Relaxed structures from a DFT study of MgZnO2 (Pmc21) with Si on 6.25% of the Mg sites (1.3×10²¹ cm⁻³); ordered alloy, periodic array of neutral dopants, at the undoped r2SCAN lattice

They can include metastable forms, forms that only their symmetry keeps from distorting, and reference structures, such as a clean host or a free molecule. Many lattices were held, and may come from another functional.

A doped cell (15 Mg, 32 O, 1 Si and 16 Zn atoms), relaxed in r2SCAN on the undoped crystal's lattice:
64
Lattice="6.5291 5.614 5.1527 -6.5291 -5.614 5.1527 6.5291 -5.614 -5.1527" pbc="T T T"
Mg 3.264 -6.572 -2.569
Zn 4.917 -3.755 -2.511
Zn 8.143 -3.756 -2.512
O 3.278 -4.694 -1.988
O 6.53 -4.709 -1.949
Zn 1.599 -7.452 -0.018
Mg 3.258 -4.67 -0.005
Mg 6.53 -4.672 0.008
Zn 1.706 -1.884 -0.022
Zn 4.908 -1.871 -0.004
Zn 8.151 -1.871 -0.005
O 1.382 -9.539 0.482
O 0 -0.649 0.545
O 3.241 -6.556 0.585
O 0 -6.517 0.617
O 4.901 -3.771 0.599
O 8.158 -3.771 0.599
O 1.628 -3.736 0.584
O 3.274 -0.911 0.617
O 6.53 -0.907 0.589
O 9.785 -0.912 0.616
Mg 0 -6.559 2.589
Mg 3.26 -6.578 2.555
Zn -1.625 -3.75 2.586
Zn 1.627 -3.75 2.585
Zn 4.846 -3.726 2.563
Zn 8.213 -3.725 2.563
Mg 3.267 -0.957 2.584
Mg 0 -0.939 2.577
Mg 6.53 -0.949 2.552
Zn 4.897 1.869 2.566
Zn 8.161 1.868 2.566
O -1.631 -7.488 3.143
O 1.632 -7.488 3.142
O -1.619 -1.852 3.137
O 1.62 -1.852 3.136
O -3.269 -4.713 3.182
O 0.001 -4.696 3.19
O 3.27 -4.712 3.184
O 4.908 -1.869 3.163
O 8.152 -1.869 3.164
O 3.253 0.92 3.166
O 6.529 0.915 3.17
O 6.529 -4.739 3.459
Mg -3.282 -4.678 5.143
Mg 3.282 -4.678 5.143
Si 6.529 -4.699 5.124
Zn -1.625 -1.863 5.14
Zn 1.626 -1.864 5.138
Zn 4.932 -1.837 5.134
Mg 3.273 0.944 5.15
Mg 6.53 0.97 5.141
Zn 4.825 3.73 5.13
Mg 0 -4.642 5.158
O 5.148 -3.923 5.635
O -1.666 -3.751 5.726
O 1.666 -3.75 5.727
O 3.289 -0.943 5.737
O 4.903 1.879 5.737
O 0.001 -0.908 5.794
Mg 0.001 -0.985 7.747
Mg 3.27 -0.965 7.708
O -1.635 -1.855 8.321
O 1.636 -1.855 8.321
